formula & space group & case & method & remark & result \\
\hline
Cs-K compound CsK₃ & Fm3̄m, #225 & - & WC & doubtful: the pseudopotential, basis or grid may have caused an error & volume per atom 67.9 Å3/atom \\
Nb2CuAl & Pmmm & Zn substituting for Cu, under +1% of biaxial strain in the (001) plane ({100} on the underlying tetragonal axes), 25% Zn & optB88-vdW & - & D(E) averaged from about 0.4 eV below to about 0.4 eV above EF 0.603 states/eV per atom \\
zirconium hafnium titanium oxide ZrHf₂TiO₈ & P1̄, #2 & - & SCAN & doubtful: it includes the strain energy of another functional's geometry & mixing energy relative to ZrTi₃O₈ and ZrHf₃O₈ in the C2/m structure 11.84 meV atom⁻¹ \\
(101̄0) Mg₆S₃Te₂Se surface & P31m, #157 & 6.4 Å thin film & HSE06@PBE & - & computed smallest direct gap 3.437 eV \\
BiSbTe3 & - & neutral Te-on-Sb antisite in a sheet, 20-atom cell & PBE+D3(BJ) & - & electron work function 4.39 eV \\
(010) beta-NiAs₂ surface & - & 5.8 Å thin film & r²SCAN & - & electron work function 4.75 eV \\
ZrSnTi2Se8 & - & sheet & PBEsol & - & mixing enthalpy ΔH_mix with respect to ZrTiSe₄ and SnTiSe₄ in the same 2D structure 15.78 meV atom⁻¹ \\
(110) chalcopyrite CuGaSe₂ surface & - & 10.1 Å thin film & PET-OMAD-S (machine-learned potential) & - & specific surface energy 0.38 J/m^2 \\
Si2GeSn & P-4m2 & Bi substituting for Sn, under +2% of biaxial strain in the (001) plane, 1 in 8 & PBEsol & - & ΔE_sub 1.00 eV \\
scandium indium nitride ScInN₂ & P4/mmm, #123 & (110) surface plane, 6.8 Å thin film & PBE0 & doubtful: the step to a band edge, which was taken from another method's bands, may not hold here & conduction band minimum below the vacuum level 3.08 eV \\
(110) tetragonal LaC₂ surface & - & 8.4 Å thin film & LDA & - & specific surface energy 0.76 J/m^2 \\
double perovskite Cs2AgInBr6 & Fm-3m & - & HSE06 & - & computed highest occupied to lowest unoccupied eigenvalue gap 1.171 eV \\